First-principles data

ordered Hg0.5Cd0.5S in Pmn21 by r2SCAN+rVV10 and r2SCAN (remark: signs depend on the cell's orientation) => e15 0.31 C/m², e24 0.28 C/m², e31 0.39 C/m², e32 0.36 C/m², e33 -0.62 C/m²